Calculated properties

formula & symmetry & functional & remark & energy relative to the composition-weighted average of W$_{3}$ZrS$_{6}$Te$_{2}$ and Mo$_{3}$ZrS$_{6}$Te$_{2}$ in their Imm2 forms [meV atom⁻¹] \\
\hline
Mo$_{2}$S$_{6}$Te$_{2}$WZr & Cm, monoclinic & DFT (r2SCAN) & doubtful: it includes the strain energy of another functional's geometry & 5.452 \\